First-principles data

With DFT (r2SCAN), we obtain for NbMn<sub>3</sub>Rh<sub>4</sub> (P4/mmm) an electrons per atom (filled shells, Nb 4d) of 4.0, a band centre from the Fermi level (filled shells, Nb 4d) of -3.44 eV, an electrons per atom (filled shells, Mn 3d) of 5.5, a band centre from the Fermi level (filled shells, Mn 3d) of -2.82 eV, an electrons per atom (filled shells, Rh 4d) of 8.4 and a band centre from the Fermi level (filled shells, Rh 4d) of -2.92 eV.

Calculations on Ba8Sb4H2O (I4/mmm) with r²SCAN+rVV10 yield an electrons per atom (filled shells, Ba 5p) of 6.0, a band centre from the valence band top (filled shells, Ba 5p) of -13.47 eV, an electrons per atom (filled shells, Sb 5s) of 1.8, a band centre from the valence band top (filled shells, Sb 5s) of -7.80 eV, an electrons per atom (filled shells, Sb 5p) of 4.9 and a band centre from the valence band top (filled shells, Sb 5p) of -0.97 eV.

With DFT (r2SCAN), we obtain for Hf<sub>2</sub>Zr<sub>3</sub>Zn<sub>3</sub> (Immm) an electrons per atom (filled shells, Hf 5d) of 3.2, a band centre from the Fermi level (filled shells, Hf 5d) of -1.86 eV, an electrons per atom (filled shells, Zr 4d) of 3.4, a band centre from the Fermi level (filled shells, Zr 4d) of -1.70 eV, an electrons per atom (filled shells, Zn 3d) of 9.9 and a band centre from the Fermi level (filled shells, Zn 3d) of -7.37 eV.

Calculations on LaNi<sub>4</sub>In<sub>6</sub> (I-42m) with DFT (r2SCAN) yield an electrons per atom (filled shells, In 5s) of 1.2, a band centre from the Fermi level (filled shells, In 5s) of -5.56 eV, an electrons per atom (filled shells, In 5p) of 2.1 and a band centre from the Fermi level (filled shells, In 5p) of -2.98 eV.

Calculations on Sc6C2PS3 (C2/m) with DFT (r2SCAN) yield an electrons per atom (filled shells, Sc 3d) of 1.8, an electrons per atom (filled shells, C 2p) of 3.5, a band centre from the Fermi level (filled shells, C 2p) of -2.33 eV, an electrons per atom (filled shells, P 3p) of 4.1, a band centre from the Fermi level (filled shells, P 3p) of -3.28 eV and an electrons per atom (filled shells, S 3p) of 4.8.

With DFT (r2SCAN), we obtain for L12 TiRh<sub>3</sub> an electrons per atom (filled shells, Ti 3d) of 2.7, a band centre from the Fermi level (filled shells, Ti 3d) of -2.37 eV, an electrons per atom (filled shells, Rh 4d) of 8.2 and a band centre from the Fermi level (filled shells, Rh 4d) of -2.83 eV.

Calculations on TiMo2AlC2 (P63/mmc) with DFT (r2SCAN) yield an electrons per atom (filled shells, C 2p) of 3.2 and a band centre from the Fermi level (filled shells, C 2p) of -4.60 eV.

With DFT (r2SCAN), we obtain for La<sub>4</sub>IrPt<sub>3</sub> (Pmm2) an electrons per atom (filled shells, Pt 5d) of 8.9 and a band centre from the Fermi level (filled shells, Pt 5d) of -3.40 eV.

With DFT (r2SCAN), we obtain for Ga2Al3O8 (C2/m) an electrons per atom (filled shells, Ga 4s) of 0.5, a band centre from the Fermi level (filled shells, Ga 4s) of -6.07 eV, an electrons per atom (filled shells, Ga 4p) of 0.8, a band centre from the Fermi level (filled shells, Ga 4p) of -3.90 eV, an electrons per atom (filled shells, Al 3p) of 0.6 and a band centre from the Fermi level (filled shells, Al 3p) of -3.89 eV.

Calculations on hexagonal K<sub>3</sub>Bi (P6<sub>3</sub>cm) with r²SCAN+rVV10 yield an electrons per atom (filled shells, K 3p) of 6.0, a band centre from the valence band top (filled shells, K 3p) of -14.80 eV, an electrons per atom (filled shells, Bi 6s) of 1.8, a band centre from the valence band top (filled shells, Bi 6s) of -8.94 eV, an electrons per atom (filled shells, Bi 6p) of 4.7 and a band centre from the valence band top (filled shells, Bi 6p) of -0.32 eV.

Calculations on Rb<sub>3</sub>Nb<sub>2</sub>AsSe<sub>11</sub> (Cc) with r²SCAN+rVV10 yield an electrons per atom (filled shells, Se 4p) of 4.4 and a band centre from the valence band top (filled shells, Se 4p) of -2.31 eV.

With DFT (r2SCAN), we obtain for wurtzite-derived MnGeN<sub>2</sub> an electrons per atom (filled shells, N 2p) of 4.4 and a band centre from the valence band top (filled shells, N 2p) of -4.10 eV.

With DFT (r2SCAN), we obtain for Ba<sub>3</sub>Er<sub>4</sub>O<sub>9</sub> (R32) an electrons per atom (filled shells, Ba 5p) of 5.9, a band centre from the valence band top (filled shells, Ba 5p) of -10.95 eV, an electrons per atom (filled shells, Er 5d) of 1.3, a band centre from the valence band top (filled shells, Er 5d) of -1.92 eV, an electrons per atom (filled shells, O 2p) of 5.1 and a band centre from the valence band top (filled shells, O 2p) of -1.27 eV.

Calculations on CrZrNbO<sub>6</sub> (P4<sub>2</sub>nm) with r²SCAN+U yield an electrons per atom (filled shells, Cr 3d) of 4.0, a band centre from the valence band top (filled shells, Cr 3d) of -2.06 eV, an electrons per atom (filled shells, Zr 4d) of 1.7, a band centre from the valence band top (filled shells, Zr 4d) of -3.96 eV, an electrons per atom (filled shells, Nb 4d) of 2.5 and a band centre from the valence band top (filled shells, Nb 4d) of -4.45 eV.

With DFT (r2SCAN), we obtain for Ba2Ga3Al6 (P-62m) an electrons per atom (filled shells, Ba 5p) of 5.9, a band centre from the Fermi level (filled shells, Ba 5p) of -13.73 eV, an electrons per atom (filled shells, Ga 4s) of 1.2, a band centre from the Fermi level (filled shells, Ga 4s) of -6.81 eV, an electrons per atom (filled shells, Ga 4p) of 2.6 and a band centre from the Fermi level (filled shells, Ga 4p) of -3.08 eV.

Calculations on Co5IrGa6 (Cmmm) with DFT (r2SCAN) yield an electrons per atom (filled shells, Co 3d) of 8.0, a band centre from the Fermi level (filled shells, Co 3d) of -1.78 eV, an electrons per atom (filled shells, Ir 5d) of 8.1, a band centre from the Fermi level (filled shells, Ir 5d) of -3.39 eV, an electrons per atom (filled shells, Ga 4s) of 1.0 and a band centre from the Fermi level (filled shells, Ga 4s) of -7.91 eV.